We ran DFT-r2SCAN on an O atom (bonded to 1 In, 1 Ga and 1 Zn; 3.76 Å from the defect) at an O vacancy (charge 0; the missing O was bonded to 2 In and 2 Zn; nearest metals In at 1.5 Å, Zn at 2.3 Å, In at 2.3 Å, Zn at 3.3 Å and Ga at 3.4 Å) in low-density a-InGaZnO$_{4}$ (ρ = 5.24 g/cm³) (remark: such values missed their lab check; a learned potential made the glass) and found that its nuclear quadrupole coupling constant C_Q of ¹⁷O is 4.72 MHz and its η$_{Q}$ is 0.46.